Simulation summary

Within r2SCAN+rVV10, without spin-orbit coupling, over all directions, TlSmS2 (R-3m) is found to have an average electron effective mass of 0.86 m0.
Cu3Sc2AlO6 (R-3c) was studied in r2SCAN, without spin-orbit coupling, over all directions, where its average electron effective mass equals 1.93 m0.
Within r2SCAN+rVV10, K₂AgNbS₄ (#70) is found to have an average electron effective mass of 2.59 m0.
Al₄Ge₃O₁₂ (#18) (carriers: electrons) was studied in HSE06 with spin-orbit coupling where it matters, over all directions, where its average electron effective mass equals 0.41 m0.
Within r2SCAN, without spin-orbit coupling, over all directions, K₂LaTh₅O₁₁N (#11) is found to have an average electron effective mass of 0.93 m0.
RbInO₂ (#61) (carriers: electrons) was studied in HSE06 with spin-orbit coupling where it matters, over all directions, where its average electron effective mass equals 0.37 m0.
Within HSE06 with spin-orbit coupling where it matters, over all directions, Mg4B6O13 (I-43m) is found to have an average electron effective mass of 0.64 m0.
Within r2SCAN+rVV10, Ag₃InF₆ (#132) is found to have an average electron effective mass of 0.45 m0.
Within r2SCAN+rVV10, InGa₃(BO₃)₄ (#14) is found to have an average electron effective mass of 0.53 m0.
Within r2SCAN+rVV10, Cs₅AuI₄ (#12) is found to have an average electron effective mass of 1.00 m0.
Within HSE06 with spin-orbit coupling where it matters, over all directions, BaMg₃Ga₂Ge₂O₁₀Cl₂ (#2) (carriers: electrons) is found to have an average electron effective mass of 0.37 m0.
CaCu₂O₂ (#141) was studied in r2SCAN, without spin-orbit coupling, over all directions, where its average electron effective mass equals 0.27 m0.
InAsO₄ (#12) was studied in r2SCAN+rVV10, where its average electron effective mass equals 0.28 m0.
Within r2SCAN, over all directions, NaLi₅MgTe₄ (#15) is found to have an average electron effective mass of 0.43 m0.
BaBAsO5 (P3121) was studied in r2SCAN, without spin-orbit coupling, over all directions, where its average electron effective mass equals 0.55 m0.
Within DFT-r2SCAN, BaSnF6 (R-3) is found to have an average electron effective mass of 0.69 m0.
RbKNa₂Bi₂Si₂O₇(CO₃)₂ (#1) was studied in r2SCAN+rVV10, where its average electron effective mass equals 1.57 m0.
Within r2SCAN, without spin-orbit coupling, over all directions, SiC (Cmc21) is found to have an average electron effective mass of 0.42 m0. When SiC (alpha, wurtzite, P63mc) is measured, the electron mass is 0.6 m_e (300 K).
Be₂GaPN₄ (#62) was studied in HSE06 with spin-orbit coupling where it matters, over all directions, where its average electron effective mass equals 0.44 m0.
GaCl3 (P21/c) was studied in DFT-r2SCAN, where its average electron effective mass equals 0.72 m0.
Mg₉Zn₂GaSe₁₂ (#8) was studied in r2SCAN, without spin-orbit coupling, over all directions, where its average electron effective mass equals 0.56 m0.
BiGaF₈ (#12) was studied in r2SCAN+rVV10, where its average electron effective mass equals 1.15 m0.
Pb₂ZrO₄ (#135) was studied in DFT-r2SCAN, where its average electron effective mass equals 0.53 m0.
Sn(SO₄)F₂ (#14) was studied in r2SCAN+rVV10, where its average electron effective mass equals 0.56 m0.
Within DFT-r2SCAN, BiAsO₄ (#11) is found to have an average electron effective mass of 1.02 m0.
Zn2GaPN4 (Pc) was studied in HSE06 with spin-orbit coupling where it matters, over all directions, where its average electron effective mass equals 0.32 m0.
ZnBe4S5 (Cmc21) was studied in r2SCAN, without spin-orbit coupling, over all directions, where its average electron effective mass equals 0.53 m0.
In2Si2O7 (C2/m) was studied in HSE06 with spin-orbit coupling where it matters, over all directions, where its average electron effective mass equals 0.39 m0.
Within r2SCAN+rVV10, without spin-orbit coupling, over all directions, AsS₃ (#199) is found to have an average electron effective mass of 2.08 m0.
Ga(OH)2F (P-1) was studied in DFT-r2SCAN, where its average electron effective mass equals 0.43 m0.
Within r2SCAN, without spin-orbit coupling, Mg₃Be₈Al₆Ge₂N₁₆ (#164) is found to have an average electron effective mass of 0.39 m0.
Within r2SCAN, without spin-orbit coupling, over all directions, Mg₄₅Cd₃N₃₂ (#146) is found to have an average electron effective mass of 0.21 m0.